Simulation summary

When a Bi atom occupying an In lattice site (Bi_In) in cubic indium(III) oxide (charge +1, spin 1/2, on the In site with 6 O at a mean 2.19 Å, about C2 symmetry, nucleus: Bi with 6 O at 2.17 to 2.25 Å, part of the defect and with the most spin) is calculated with DD-PBE0 on HSE06 geometries (remark: the isotropic part lacks core polarization), the Fermi contact hyperfine coupling of ²⁰⁹Bi is 26074 MHz and the anisotropic ²⁰⁹Bi hyperfine constant b (A∥ = a + 2b) is 10.3 MHz.